1. TlGdTi₂O₆ (#31): HSE06, on the structure from r2SCAN, of the electrons alone, at long wavelengths birefringence in HSE06 0.062, refractive index in HSE06 2.463
2. TlGaAlI3 (P21/m): HSE06, on the structure from r2SCAN+rVV10, of the electrons alone, at long wavelengths birefringence in HSE06 0.177, refractive index in HSE06 2.830
3. ordered K₀.₁₂₅Na₀.₃₇₅Li₀.₅O (#164): HSE06, on the structure from r2SCAN, of the electrons alone, at long wavelengths birefringence in HSE06 0.154, refractive index in HSE06 1.560
4. CaNb2O6 (Pbcn): HSE06, on the structure from r2SCAN, of the electrons alone, at long wavelengths birefringence in HSE06 0.102, refractive index in HSE06 2.030 [observed: refractive index 2.19 (fersmite, at 589 nm, greatest principal value, natural mineral, about 6 wt% rare-earth oxides and 2 wt% TiO2)]
5. CaO2 (I4/mmm): HSE06, on the structure from r2SCAN, of the electrons alone, at long wavelengths birefringence in HSE06 0.072, refractive index in HSE06 1.737 [observed: refractive index 1.895 (tetragonal, at 589 nm)]
6. GdAlNb₂O₆ (#5): HSE06, on the structure from r2SCAN, of the electrons alone, at long wavelengths birefringence in HSE06 0.809, refractive index in HSE06 2.530
7. LiBrO3 (Pnma): HSE06, on the structure from r2SCAN, of the electrons alone, at long wavelengths birefringence in HSE06 0.176, refractive index in HSE06 1.743
8. wurtzite BBi: HSE06, on the structure from r2SCAN+rVV10, of the electrons alone, at long wavelengths birefringence in HSE06 0.127, refractive index in HSE06 3.667
9. SiO₂ (#71): HSE06, on the structure from r2SCAN, of the electrons alone, at long wavelengths birefringence in HSE06 0.057, refractive index in HSE06 1.305 [observed: SiO2 (quartz, P3121): size of the birefringence 0.0091 (single crystal, at 600 nm), refractive index 1.543 (single crystal, at 755 nm)]
10. LiSiC₂ (#119): HSE06, on the structure from r2SCAN, of the electrons alone, at long wavelengths birefringence in HSE06 0.039, refractive index in HSE06 1.966
11. Nb₂MoO₈ (#4): HSE06, on the structure from r2SCAN+rVV10, of the electrons alone, at long wavelengths birefringence in HSE06 0.251, refractive index in HSE06 2.304
12. ordered K₀.₅Li₀.₅O (#194): HSE06, on the structure from r2SCAN, of the electrons alone, at long wavelengths birefringence in HSE06 0.159, refractive index in HSE06 1.579
13. LiBO₂ (#36): HSE06, on the structure from r2SCAN, of the electrons alone, at long wavelengths birefringence in HSE06 0.146, refractive index in HSE06 1.550
14. SiO(O₂) (#15): HSE06, on the structure from r2SCAN, of the electrons alone, at long wavelengths birefringence in HSE06 0.122, refractive index in HSE06 1.436
15. rhombohedral GeSe: HSE06, on the structure from r2SCAN+rVV10, of the electrons alone, at long wavelengths birefringence in HSE06 0.249, refractive index in HSE06 4.683 [observed: GeSe (Pnma): refractive index 4.25 (at 589 nm)]
16. GeS (#63): HSE06, on the structure from rev-vdW-DF2, of the electrons alone, at long wavelengths birefringence in HSE06 1.485, refractive index in HSE06 4.123 [observed: GeS (Pnma): refractive index 3.267 (at 589 nm)]
17. Sr₃Ti₂Si(BO₃)₆ (#2): HSE06, on the structure from r2SCAN, of the electrons alone, at long wavelengths birefringence in HSE06 0.156, refractive index in HSE06 1.807